r²SCAN gives La3SnO2 [I4/mmm] a magnetization M of 0.00 μB per atom. HSEsol gives Mg2HgTe3 [Imm2] a magnetization M of 0.00 μB per atom.